With PBE, we obtain for Ti3Mo5CN7 (Cm) (+3.6% biaxial strain in the (010) plane, other dimensions held) a calculated band gap of 0.0 eV.

Calculations on orthorhombic CoCuGd₄O₈ (Cmmm, No. 65) with PBE+U yield an a-axis length of 5.339 Å, a lattice constant b of 12.44 Å and a cell length c of 5.344 Å.